Computed values

alpha-MoO3 (Pnma) | r2SCAN+rVV10 | bulk modulus: 61 GPa
Cr3CP (Cmcm) | DFT (r2SCAN) | largest atomic moment: 2.25 μB | magnetisation: 0.00 T | size of the spin polarisation at Fermi level: 0.00 % | lead of parallel spins over the best other order: -85 meV per magnetic atom
Cu2O3 (R-3c) | G0W0@HSE06 | least direct gap within one spin by G0W0 from HSE06: 2.38 eV | splitting of the conduction edge between the spins by G0W0 from HSE06: 0.00 eV | band gap by G0W0 from HSE06: 2.31 eV | splitting of the valence edge between the spins by G0W0 from HSE06: 0.00 eV
Mo4Ir5Ge (Cmcm) | DFT (r2SCAN) | formation energy: -0.3 eV/atom
Th₃Mo₂Os₅ (P6̄m2, No. 187) | DFT (r2SCAN) | density: 15.91 g/cm³ | energy above competing phases: 49 meV/atom | cohesive energy: 7.14 eV/atom | states at Fermi level: 0.95 per eV per atom
Sr₆Ge (P2₁/m, No. 11) | DFT (r2SCAN) (remark: the magnetic order is undecided) | net magnetic moment: 0.0 μB/atom
cobaltous bromide (I4̄2d, No. 122) | r2SCAN+rVV10 | largest atomic moment: 2.45 μB | magnetisation: 0.00 T | lead of parallel spins over the best other order: -39 meV per magnetic atom; vs experiment: CoBr2 (hexagonal, P-3m1): ordered moment = 2.8 μB (for Co, neutron diffraction)
ordered In₀.₅Ga₀.₅Se (Pm, No. 6) | r2SCAN+rVV10 | shear modulus: 17 GPa | Young's modulus: 43 GPa